[ωB97M-V/SMD//B3LYP-D4] second transition state for Si–O bond breaking in SiO2 wet etching by aqueous F⁻ (cluster model SiF3-OSi(OH)3), 2 further explicit waters, etchant at 1 mol/L, associative path; at this point: Si-O forms: Si-O WBO (bond to leaving group) = 0.65, IAO charge on the central Si atom = 2.03 e, IAO partial charge of the leaving oxygen atom = -1.03 e, Wiberg bond order of the Si–O bond being formed = 0.07